Calculated properties

We ran ωB97M-V//ωB97X-D3(BJ) on gaseous TiEtCl⁻ (quartet, rearranged, anion of: chloro(ethyl)titanium) (remark: the doublet is spin-contaminated, so the true gap may differ much; a ground state's spin is unsure) and found that its electronic energy of the S = 1/2 state relative to the S = 3/2 state is 0.05 eV.

We ran B2GP-PLYP-D3(BJ)//ωB97X-D3(BJ) on gaseous Co(NH2)(chd)⁺ (quartet, cation of: amido(1,3-cyclohexadiene)cobalt) (remark: the doublet is spin-contaminated, so the true gap may differ much; a ground state's spin is unsure) and found that its electronic energy of the S = 1/2 state relative to the S = 3/2 state is -0.24 eV.

When gaseous IrCl⁺ (quartet, cation of: iridium monochloride) is calculated with ωB97M-V//ωB97X-D3(BJ) (remark: the doublet is spin-contaminated, so the true gap may differ much), the electronic energy of the S = 1/2 state relative to the S = 3/2 state is 0.47 eV.

We ran ωB97M-V//ωB97X-D3(BJ) on gaseous WH4⁻ (quartet, anion of: tungsten tetrahydride) (remark: the doublet is spin-contaminated, so the true gap may differ much) and found that its electronic energy of the S = 1/2 state relative to the S = 3/2 state is 0.30 eV.

When gaseous MoSF2⁻ (quartet, anion of: difluorosulfidomolybdenum) is calculated with B2GP-PLYP-D3(BJ)//ωB97X-D3(BJ), the electronic energy of the S = 1/2 state relative to the S = 3/2 state is 0.28 eV.

When gaseous NiCl2(NMe3)⁺ (quartet, in loosely held pieces, cation of: dichloro(trimethylamine)nickel) is calculated with ωB97M-V//ωB97X-D3(BJ) (remark: the doublet is spin-contaminated, so the true gap may differ much), the electronic energy of the S = 1/2 state relative to the S = 3/2 state is 0.64 eV.

When gaseous NiF(OH)⁺ (quartet, cation of: fluoro(hydroxo)nickel) is calculated with PBE0-D3(BJ)//ωB97X-D3(BJ) (remark: the doublet is spin-contaminated, so the true gap may differ much), the electronic energy of the S = 1/2 state relative to the S = 3/2 state is 0.36 eV.

When gaseous ReOBr⁺ (quartet, cation of: bromooxorhenium) is calculated with ωB97M-V//ωB97X-D3(BJ) (remark: the doublet is spin-contaminated, so the true gap may differ much), the electronic energy of the S = 1/2 state relative to the S = 3/2 state is 0.28 eV.

We ran ωB97M-V//ωB97X-D3(BJ) on gaseous WF3 (name: tungsten trifluoride) (remark: the doublet is spin-contaminated, so the true gap may differ much; a ground state's spin is unsure) and found that its electronic energy of the S = 1/2 state relative to the S = 3/2 state is 0.14 eV.

When gaseous MoCl2(CO)⁺ (quartet, cation of: carbonyldichloromolybdenum) is calculated with ωB97M-V//ωB97X-D3(BJ) (remark: the doublet is spin-contaminated, so the true gap may differ much), the electronic energy of the S = 1/2 state relative to the S = 3/2 state is 0.35 eV.

We ran ωB97M-V//ωB97X-D3(BJ) on gaseous WCp (name: (cyclopentadienyl)tungsten) (remark: the doublet is spin-contaminated, so the true gap may differ much; a ground state's spin is unsure; a structure keeps a stray imaginary mode) and found that its electronic energy of the S = 1/2 state relative to the S = 3/2 state is 0.18 eV.

We ran r2SCAN-D4//ωB97X-D3(BJ) on gaseous Co(OH)⁻ (quartet, anion of: hydroxocobalt) (remark: the doublet is spin-contaminated, so the true gap may differ much) and found that its electronic energy of the S = 1/2 state relative to the S = 3/2 state is 0.48 eV.

When gaseous PtOF (name: fluorooxoplatinum) is calculated with B2GP-PLYP-D3(BJ)//ωB97X-D3(BJ) (remark: the doublet is spin-contaminated, so the true gap may differ much; a ground state's spin is unsure), the electronic energy of the S = 1/2 state relative to the S = 3/2 state is 0.33 eV.

We ran B2GP-PLYP-D3(BJ)//ωB97X-D3(BJ) on gaseous RuF(CO) (name: carbonylfluororuthenium) (remark: the doublet is spin-contaminated, so the true gap may differ much) and found that its electronic energy of the S = 1/2 state relative to the S = 3/2 state is 0.40 eV.

We ran PBE0-D3(BJ)//ωB97X-D3(BJ) on gaseous Mo(Me-amd)2⁺ (quartet, cation of: bis(N,N'-dimethylacetamidinato)molybdenum) (remark: the doublet is spin-contaminated, so the true gap may differ much) and found that its electronic energy of the S = 1/2 state relative to the S = 3/2 state is 0.36 eV.

We ran B2GP-PLYP-D3(BJ)//ωB97X-D3(BJ) on gaseous MoMeCl3⁻ (quartet, anion of: trichloro(methyl)molybdenum) (remark: the doublet is spin-contaminated, so the true gap may differ much) and found that its electronic energy of the S = 1/2 state relative to the S = 3/2 state is 0.56 eV.